Al5 As3 Se3 [#8], neutral vacant Al site, under aluminum-rich conditions
functional: r²SCAN
formation energy: 3.4 eV